DFT results

[r2SCAN] ThCuGa in P63mc: D_calc = 9.66 g/cm³, cohesive energy = 4.70 eV per atom, DOS at the Fermi level = 0.208 per eV per atom